DFT results

monoclinic B3Ca4LaO10 (Cm), O self-interstitial (O_i), in the growth regime where the defect forms most readily
functional: r2SCAN with HSE06 band edges
charge-state +1 formation energy (EF at the VB maximum): 1.26 eV
charge-state 0 formation energy (EF at the VB maximum): 1.90 eV
charge-state -1 formation energy (EF at the VB maximum): 4.76 eV
charge-state -2 formation energy (EF at the VB maximum): 6.62 eV